TaNbAsP (Pc), neutral As vacancy (site 2 of 2), 32-atom cell, from the pure elements by r2SCAN+SOC (remark: doubtful: it includes the strain energy of another functional's geometry) => ΔE_f 3.95 eV
Cs2ZnS2 (Ibam) by HISS => calculated largest spacing between adjacent energy levels near the Fermi level 4.096 eV, calculated HOMO-LUMO energy gap ΔE_HL 4.096 eV
LaAg2Zn2 (I4/mmm), (1 0 0) facet, slab thickness = 8.5 Å by HSE => vacuum work function 3.43 eV
TiIrCo4 (F-43m), niobium incorporated on the titanium sublattice, 12.5% Nb doping by PBEsol+DMFT => highest long-lived on-site d-electron moment in the paramagnetic (PM) phase 0.604 μB, largest equal-time local magnetic moment of any d shell 1.736 μB
AgCu2Al4 (I4mm) by PET-MAD-S 1.6 (machine-learned potential) (remark: without LO-TO splitting) => ω_max(Γ) 300 cm^-1
InMnF3 (Ama2), (1 0 0) facet, slab thickness = 8.1 Å by GGA-PBEsol (remark: not the ground state) => E_surf 0.21 J m-2
Y2PtAs2 (P63mc), (11-20) surface, 8.5 Å film by r²SCAN (remark: doubtful) => electron affinity χ 3.59 eV
La2YNi (P4mm), (1 1 0) facet, slab thickness = 4.9 Å by HSE => calculated bandgap energy 0.00 eV